With PBEsol, we obtain for Fe6Sn2GeSi3 (No. 187) (remark: doubtful: the cell and its end members may not have kept one structure) a formation energy referenced to the P-6m2 phases of Fe2GeSi and Fe2SnSi of -20.40 meV per atom.